First-principles data

## AcHgH2F8 [P-1]
r2SCAN meta-GGA results
valence-band separation E$_{v1}$ − E$_{v2}$ within the VBM spin channel: 0.06 eV

## AgPdO2 [Pmna]
r2SCAN meta-GGA results
valence-band separation E$_{v1}$ − E$_{v2}$ within the VBM spin channel: 0.00 eV

## LiPb2US5 [Cmc2_1]
r2SCAN+rVV10 results
valence-band separation E$_{v1}$ − E$_{v2}$ within the VBM spin channel: 0.04 eV

## Sr$_2$NbMoO$_6$ [P2$_1$/c, monoclinic]
r2SCAN+U results
valence-band separation E$_{v1}$ − E$_{v2}$ within the VBM spin channel: 0.30 eV